{"formula": "CdSiAsN", "sg": "No. 24", "xc": "DFT-PBEsol", "mean N–neighbor distance (4 nearest neighbors) [Å]": 2.157}
{"formula": "In4As2NP", "sg": "Cm", "xc": "DFT-r2SCAN", "mean N–neighbor distance (4 nearest neighbors) [Å]": 2.284, "mean As–neighbor distance (4 nearest neighbors) [Å]": 2.609}